Calculated properties

TASK run on GaB4As5 (Cm), Al_Ga defect, substitution level 1/5 finished: calculated maximum gap around the Fermi energy = 0.998 eV, calculated energy gap between occupied and unoccupied states = 0.998 eV
r2SCAN+D3(BJ) run on LaSn2Sb (P4/mmm) finished: density of states within about 0.4 eV of the Fermi energy = 0.561 states/eV per atom
DFT (PBEsol) run on Co4Ni3(110) (Immm), 10.0 Å thick layer finished: surface energy per unit area = 2.44 J m-2
r2SCAN+rVV10 run on wolframite-type GaTaO4 (P2/c), Se_Ga defect, substitution level 1/4 finished: net spin magnetisation per cell = 1 μ_B
hybrid DFT (HSE06) run on Z-phase NbCrN(110), 6.4 Å thick layer finished: density of states within about 0.2 eV of the Fermi energy = 0.313 states/eV per atom
vdW-DF2 run on InCrO2 (R-3m) (remark: doubtful: the moment doesn't fit the electron count, so bands are partly filled on this k-mesh) finished: highest spin magnetic moment among all atomic sites = 2.770 μ_B
DFT (r2SCAN) run on Ga5AlAs2Sb4 (Cm), neutral V_Sb defect (site 4 of 4), periodic cell with 36 atoms finished: average outward breathing displacement of the defect's nearest neighbours = -0.309 Å, maximum atomic displacement in the host lattice = 0.649 Å
DFT (PBEsol) run on ordered Zr0.75Hf0.25O2 (Pmm2), neutral V_O defect (site 1 of 6), periodic cell with 24 atoms finished: maximum atomic displacement in the host lattice = 0.094 Å
HISS run on In2Ge2O7 (Fd-3m), Pt substituting for In, 1 in 8 finished: calculated maximum gap around the Fermi energy = 3.433 eV, calculated energy gap between occupied and unoccupied states = 3.433 eV, net spin magnetisation per cell = 1 μ_B, highest spin magnetic moment among all atomic sites = 0.617 μ_B; vs measured: undoped In2Ge2O7 (C2/m): band gap = 4.43 eV
HISS run on Pb2CdTe3(001) (Immm), 6.6 Å thick layer (remark: doubtful: it includes the strain energy of another functional's geometry) finished: surface energy per unit area = 0.49 J m-2
DFT (PBEsol) run on ordered Zr1.25Ti0.75N (Pmm2), neutral H_i defect, 36-atom cell, chemical potentials of the pure elements (remark: doubtful: a label or description may not fit the structure that was computed) finished: formation energy E_f = -0.78 eV
DFT (r2SCAN) run on IrRhCoAl3(110) (P4mm), 6.2 Å thick layer finished: ⟨dNN⟩ = 2.505 Å, extent of the slab's atomic coordinates along the surface normal = 4.355 Å, shortest interatomic distance = 2.427 Å
BEEF-vdW run on Hf3PtSe8 (P-3m1), neutral V_Se defect (site 4 of 4), periodic cell with 36 atoms finished: calculated maximum gap around the Fermi energy = 0.304 eV, calculated energy gap between occupied and unoccupied states = 0.000 eV
DFT (PBEsol) run on Y2Pt4Al3Sn (C222), Co_Pt defect (site 1 of 3), substitution level 1/12 finished: density of states within about 0.4 eV of the Fermi energy = 0.497 states/eV per atom
DFT (PBEsol) run on MgZn4S4Te (R3m) finished: calculated bandgap energy = 0.31 eV
hybrid DFT (HSE06) run on Rh2O3(II)-type Fe2O3(100), 6.9 Å thick layer finished: magnetization M = 2.00 Bohr magnetons per atom
optB88-vdW run on InGa2TeSSe (Cm) finished: directional harmonic mean hole mass ⟨1/mh*⟩⁻¹ = 0.696 mₑ
DFT (LDA) run on Ca4IrO6 (R-3c), Mo_Ir defect, substitution level 1/4 finished: calculated maximum gap around the Fermi energy = 1.806 eV, calculated energy gap between occupied and unoccupied states = 0.000 eV
DFT (PBEsol) run on TaNbMo4P6 (P-6m2), Sb substituting for P (next to 3 Mo and 3 Ta), 1 in 18 finished: substitution energy = 2.72 eV
DFT (PBEsol) run on TaNbPd (P4/nmm) finished: volume = 16.6 A^3/atom
PBEsol+DMFT run on Co7NiCu4 (P3m1) finished: long-time d-shell moment in the paramagnet (maximum over sites) = 0.809 μ_B, instantaneous d-shell moment (maximum over sites) = 1.620 μ_B
DFT (r2SCAN) run on Ag12Zn3Ga (P4/mmm), neutral Zn_Ag defect (site 3 of 5), 32-atom cell, chemical potentials of the pure elements finished: formation energy E_f = 0.01 eV
DFT (r2SCAN) run on Ca2NbN3(001) (C2/c), 10.5 Å thick layer finished: ionization potential (IP) = 3.67 eV
HSE12 run on HfW3Mo4N8 (Pm) finished: density of states within about 0.4 eV of the Fermi energy = 0.246 states/eV per atom